Ru2PbSrO6 (#121) by DFT-PBE → E_f -1.4 eV atom⁻¹
PbNi6Sb (#123) by DFT-PBE → E_f 0.0 eV atom⁻¹